DFT results

Y5PdAl4 (110) [P4/mmm, #123], 7.5 Å film | r²SCAN+SOC | density of states within about 0.2 eV of the Fermi level: 0.973 states/eV per atom
CrGa2S4 [P-3m1, #164], two-dimensional structure, 1 layer | OFR2 | density of states within about 0.2 eV of the Fermi level: 0.537 states/eV per atom | spin polarisation near the Fermi level: 59.10 % | largest spin moment on one atom: 3.382 μB
SnGe [P63/mmc], (0001) surface, 14.1 Å film, hydrogen-capped | r²SCAN+SOC | density of states within about 0.2 eV of the Fermi level: 0.014 states/eV per atom
VRh [Cmmm], (100) surface, 8.6 Å film | DFT (r2SCAN) | density of states within about 0.2 eV of the Fermi level: 1.061 states/eV per atom
CaHgSn (10-10) [P6_3mc, #186], 16.6 Å film | hybrid DFT (HSE06) | density of states within about 0.2 eV of the Fermi level: 0.250 states/eV per atom
YZrBi (100) [P4/nmm, #129], 8.6 Å film | DFT (r2SCAN) | density of states within about 0.2 eV of the Fermi level: 0.938 states/eV per atom
CuGe2P3 [Imm2] | DFT-LDA | density of states within about 0.2 eV of the Fermi level: 0.084 states/eV per atom
YNi4Sb2 (100) [P4_2/mnm, #136], 11.1 Å film | DFT (PBEsol) | density of states within about 0.2 eV of the Fermi level: 0.948 states/eV per atom